Computed values

amorphous Ru<sub>35</sub>Al<sub>65</sub> (a-Ru<sub>35</sub>Al<sub>65</sub>), from a melt-quench simulation | DFT-PBEsol (remark: one sample is partly crystalline; a learned potential made the glass) | electronic DOS N(ε<sub>F</sub>) per atom 0.38 states/(eV atom)
amorphous oxide with a metal composition of In:Ga:Zn = 1:3:6, Zn atom (with a share of the trapped electrons; neighbours O at 1.97, 2.04 and 2.07 Å; nearest metal Zn at 2.50 Å; 3.55 Å from the defect) at interstitial H (charge -1; as a hydroxyl; nearest metals Ga at 2.3 Å, Zn at 2.4 Å, Zn at 2.5 Å, Zn at 2.6 Å and Zn at 2.6 Å) | LAK on r2SCAN geometries (remark: such values missed their lab check; a learned potential made the glass; metals trap two of the electrons, and in HSE06 such forms are almost never as stable as charge +1; includes a lasting rearrangement of the glass) | ⁶⁷Zn quadrupolar coupling constant C_Q 14.3 MHz | asymmetry parameter η of the electric field gradient tensor 0.85
bare rutile SnO2(110), ordered monolayer of the thiol C18H38S (R-SH → RS* + H*, R = octadecyl, H* on a surface anion), grafting density 4.66 molecules/nm², 2 per simulation cell | r2SCAN+rVV10 on rev-vdW-DF2 geometries (remark: this kind of calculation missed its lab check; sensitive to the slab's thickness; such changes were mostly too negative; the slab's gap closes, so charge may pass between its sides) | surface-dipole contribution to the work function change on coating (vacuum-level step, no band bending) -2.40 eV
clean Si(001)-2×1, calculated in a cell of four dimers, reaction PH3(g) → PH2* + H* (dissociative adsorption) at the two atoms of one dimer (bare Si and bare Si), 1.18 nm² supercell | transition-state theory on r2SCAN+rVV10 (remark: this method missed its lab check on barriers) | base-10 logarithm of the per-site rate (s⁻¹, per free site) of barrier crossing from the gas at 1 Torr and 1000 °C 4.6 | base-10 logarithm of the rate constant (s⁻¹) at 400 °C, with the adsorbed state as the initial state 7.8 | base-10 logarithm of the rate constant (s⁻¹) at 600 °C, with the adsorbed state as the initial state 8.9 | base-10 logarithm of the rate constant (s⁻¹) at 800 °C, with the adsorbed state as the initial state 9.6 | base-10 logarithm of the rate constant (s⁻¹) at 1000 °C, with the adsorbed state as the initial state 10.1
SiC (F-43m), Pb substituting for Si at an intrinsic stacking fault (ISF) on (111), charge state 0 | r2SCAN (VASP) (remark: not checked against measurements) | ΔE<sub>seg</sub> (site adjacent to the fault plane, nearest position, negative = segregation favored) -0.022 eV | minimum segregation energy among sites near the fault, negative if attractive -0.045 eV | change in the fault energy per 1% of sites (of the Si sites, estimated for a dilute random solution) 1.9 mJ/m²
interstitial-type H defect near the boundary of non-crystalline HfO<sub>2</sub> on non-crystalline InGa<sub>3</sub>Zn<sub>2</sub>O<sub>8</sub>, 6.0 Å from interface 2 in a-HfO<sub>2</sub>, bonded to 1 O for q = +1 and to 2 Hf for q = -1 | DFT-HSE06 (remark: one site in one model) | net spin moment, q = 0 1 Bohr magnetons | nearest-neighbor distance of the H atom, to Hf, charge state 0 2.309 Å | net atomic charge on the H atom from IAO population analysis, charge state 0 0.02 e | maximum on-site spin moment from Hirshfeld partitioning, on H, charge state 0 0.41 Bohr magnetons
dissociation of aqueous [Si(C<sub>6</sub>H<sub>6</sub>O<sub>7</sub>)(OH)<sub>2</sub>(H<sub>2</sub>O)] into H⁺ and [Si(C<sub>6</sub>H<sub>6</sub>O<sub>7</sub>)(OH)<sub>3</sub>]⁻, ligand, in any protonation state: citrate | DLPNO-CCSD(T)/CBS//B3LYP-D4 plus ωB97M-V/SMD solvation with no outer waters and a literature proton hydration energy (remark: the same calculation in ωB97M-V/SMD missed its lab check; the method's mean absolute error on like measurements is 4.4 log units) | ionisation constant pKa at 25 °C 0.1
the gas-phase dissociation TiCpMe⁻ → TiCp + CH3⁻ | ωB97M-V//ωB97X-D3(BJ) (remark: not checked against measurements; a ground state's spin is unsure; more diffuse functions might bind the anion more) | D(0 K) 3.14 eV
amorphous CoSi (a-CoSi), liquid-quenched, without atomic vibrations | r2SCAN + Kubo-Greenwood on PBEsol geometries (remark: this method missed its lab check on glasses; the true value may be far higher, owing to localization; a learned potential made the glass) | residual electrical resistivity ρ<sub>res</sub> 314 uOhm cm
initially clean Cu(111) with 1.5 Br atoms added per nm², recoil ejection of Br from the surface, bromine at the very top of the slab, attached through 3 Br–Cu bonds, recoiling perpendicularly outward, 0 K, 0.66 nm² cell | r2SCAN molecular dynamics (remark: this method missed its lab check on differences between elements' cohesive energies; from the kinematics of one elastic head-on hit from behind, so not a sputtering threshold) | He ion energy at which the maximum energy transfer equals the threshold recoil energy 18.6 eV | Ne ion energy at which the maximum energy transfer equals the threshold recoil energy 5.24 eV | Ar ion energy at which the maximum energy transfer equals the threshold recoil energy 3.79 eV | Kr ion energy at which the maximum energy transfer equals the threshold recoil energy 3.37 eV | Xe ion energy at which the maximum energy transfer equals the threshold recoil energy 3.58 eV | min. e-beam energy for threshold recoil 111 keV
α-cristobalite SiO<sub>2</sub>(101) surface with 4.9 single silanol groups per nm², C atom (in a molecule with no bond to the surface; bonded to 3 H and N; one of 6 alike) of intact adsorbed SiH(NMe2)3, adsorbed at an areal density of 0.61/nm² | PBEsol ΔSCF on r2SCAN+rVV10 geometries (remark: its lab check passed, but had no case like this) | C 1s XPS peak position on a binding-energy scale zeroed at the adsorbate-free surface's vacuum level and calibrated with one measured line 290.78 eV
F-loss channel giving CF<sub>3</sub>OCCF<sub>2</sub>⁻ in DEA to gaseous CF<sub>3</sub>OCF=CF<sub>2</sub>, parent molecule: perfluoro(methyl vinyl ether) | PBE0-D3(BJ)//ωB97X-D3(BJ) (remark: not checked against measurements) | 0 K thermochemical limit for the reaction 2.61 eV